{"formula": "Cs₂SiH₂Br₄", "sg": "I4/mmm", "case": "gap: G0W0, wavelength: 589, thickness: 500", "xc": "r²SCAN+rVV10 with independent particles and G0W0's gap, where absorption reaches 1 per μm", "remark": "by direct transitions alone, 0.64 eV above the indirect gap", "photon energy at which absorption reaches 1 per μm [eV]": 7.04}